[r2SCAN+rVV10] BiSb2Se5 (C2/m, No. 12): E_form = -0.27 eV/atom
[r2SCAN+rVV10] CO2Zr2 (P21/m, No. 11): E_form = -2.65 eV/atom
[r2SCAN+rVV10] FeCN3H6S2 (C2/c, No. 15): E_form = -0.37 eV/atom
[r2SCAN+rVV10] C3O6Rh (R-3, No. 148), without spin polarization: E_form = -1.07 eV/atom
[r²SCAN] Cr3Si5Zr2 (Fmmm, No. 69): E_form = -0.20 eV/atom
[r²SCAN] InN3Zn3 (P42/nmc, No. 137), without spin polarization: E_form = 0.14 eV/atom
[r2SCAN+rVV10] CuF6Pd2 (P21/c, No. 14): E_form = -1.54 eV/atom
[r²SCAN] sodium orthoplumbate (Cmcm, No. 63): E_form = -1.41 eV/atom
[r²SCAN] PdInF5 (C2221): E_form = -2.17 eV/atom
[r²SCAN] LiMnOs3 (C2/m, No. 12): E_form = 0.02 eV/atom
[r2SCAN+rVV10] Hf6AlP2 (P21/c): E_form = -0.90 eV/atom
[r2SCAN+rVV10] Bi2O4Sn (P1, No. 1): E_form = -1.43 eV/atom
[r²SCAN] Sc4AlN5 (Cmc21): E_form = -2.03 eV/atom
[r²SCAN] copper zirconate (P21/c, No. 14): E_form = -2.44 eV/atom
[r²SCAN] ZrMnSi (P-62m): E_form = -0.76 eV/atom
[r²SCAN] aluminum azide (I-4, No. 82): E_form = 0.32 eV/atom
[r²SCAN] AgAl3As2Se2 (P-4m2): E_form = -0.67 eV/atom
[optB86b-vdW] GeSe (P21/m): E_form = -0.23 eV/atom; vs expt.: GeSe (Pnma): formation enthalpy -50.3 kJ/mol (298.15 K, fluorine combustion calorimetry)
[r²SCAN] GeIr2O6 (P-421m, No. 113): E_form = -1.22 eV/atom
[r2SCAN+U] K2NaFe3O6 (Cmc21): E_form = -1.70 eV/atom
[r2SCAN+U] NbNi2O6Sc (P4/nmm, No. 129): E_form = -2.31 eV/atom
[r²SCAN] RbAg(NO3)F (Pnn2): E_form = -1.06 eV/atom
[r²SCAN] Al6CoGa2 (P-62m, No. 189): E_form = -0.12 eV/atom
[r²SCAN] TaGaC (P3m1): E_form = -0.27 eV/atom
[r2SCAN+rVV10] ordered AlSb0.8P0.2 (I4/mmm, No. 139): E_form = 0.00 eV/atom
[r²SCAN] Cr4Si3 (P-31m, No. 162): E_form = -0.12 eV/atom
[r²SCAN] N3SiTa (Cc, No. 9): E_form = -1.23 eV/atom
[r2SCAN+rVV10] MoO5Zr (P-1, No. 2): E_form = -2.78 eV/atom
[r²SCAN] Co2Ga5Li2Rh2 (Cmcm, No. 63): E_form = -0.43 eV/atom
[r²SCAN] BCuS2 (P-4m2, No. 115): E_form = -0.35 eV/atom
[r²SCAN] As2C2Ca (Pmmm, No. 47): E_form = 0.19 eV/atom
[r²SCAN] Cs2Se (Pnma): E_form = -1.28 eV/atom